Simulation summary

* cubic BAs (No. 216), Znᵢ center, net charge +2 e: PBEsol (partly with r2SCAN force constants) + T-matrix (remark: not checked against measurements) lowest resonant phonon-scattering frequency, sharp or broad, from the scattering phase shifts 3.8 THz
* fluorinated rutile SnO₂(110) (9.3 F/nm²), reaction Sn* + PMe3(g) → Sn(PMe3)* at a top Sn atom (originally bonded to 5 O and 1 F), lateral cell area of 1.29 nm²: ωB97M-V//r2SCAN+rVV10 (remark: not checked against measurements; a state may be metastable; sensitive to the slab's thickness) reaction energy of the ligand's uptake -0.47 eV
* hexagonal AlTa₂C (No. 194), Sn diffusion via vacancies, on the Al sublattice, in a pair with one Al vacancy: PBEsol on r2SCAN geometries (remark: not checked against measurements) binding energy of the solute–vacancy pair (positive values mean binding) 0.28 eV
* c-Si, Ag_Si center, charge +1, spin 1, about Cs symmetry, nucleus: Si with 4 Si at 2.35 to 2.38 Å, 6.75 Å from the atom with the most spin, mean of 2 alike: PBEsol on HSE06 geometries (remark: the ground state is unsure) spin density integrated over the atom's Voronoi cell 0.020 electrons
* aqueous cleavage of the Ge-Ge bond of Ge(OGeH₃)₃-GeH₃ (a cluster model of germanium under its native oxide) by HF₂⁻, with 3 extra explicit water molecules and 1 M etchant, via an associative route: r2SCAN-D4/SMD//B3LYP-D4 (remark: this method missed its lab check; rough, as its top isn't a saddle; ωB97M-V's barriers for Ge and SiGe are far above those from measured etch rates) maximum Gibbs energy rise from the reactants or any minimum to a later transition state at 25 °C 139.3 kJ/mol, per-bond log10 TST rate (rate in s⁻¹) for 1 M etchant at T = 25 °C -11.6
* amorphous Ga-Zn mixed oxide with a molar Ga-to-Zn ratio of 1:2, Zn atom (bonded to 4 O; 2.09 Å from the defect) at an O vacancy (charge +2; the missing O was bonded to 2 Ga and 2 Zn; nearest metals Zn at 2.1 Å, Ga at 2.2 Å, Ga at 2.5 Å, Zn at 2.6 Å and Zn at 3.1 Å): HSE06 on r2SCAN geometries (remark: such values missed their lab check; a learned potential made the glass; includes a lasting rearrangement of the glass; the sign means little, as η is near 1) ⁶⁷Zn quadrupole coupling constant (C_Q) -17.9 MHz
* monoclinic ZrO2 (P21/c), Si on Zr's site next to interstitial O, charge +1, spin 1/2, about C1 symmetry, nucleus: O with 1 Si at 1.78 Å and 2 Zr at 2.10 to 2.22 Å, 2.3 Å from the atom with the most spin: HSE06 ¹⁷O HFC principal value Aii (lowest in magnitude) -1.22 MHz, ¹⁷O A-tensor eigenvalue of intermediate magnitude -1.32 MHz, largest-magnitude principal value of the ¹⁷O hyperfine tensor -40.3 MHz, core correction A1c to the ¹⁷O Fermi-contact hyperfine coupling 10.8 MHz
* α-Al₂O₃ (No. 167), Feᵢ center, orientation-averaged, 1E20 defects/cm3, defect charge +3 e, 1 unpaired e⁻, free-carrier scattering not included: r2SCAN + T-matrix and Boltzmann transport (remark: this method missed its lab check on dopants that give free carriers; the defect's scattering is probably a little low; leaves out scattering by the defect's spin or reorientation) κ_lat at 300 K with defect-induced IFC changes alone (defect mass set to zero) 29.8 W m⁻¹ K⁻¹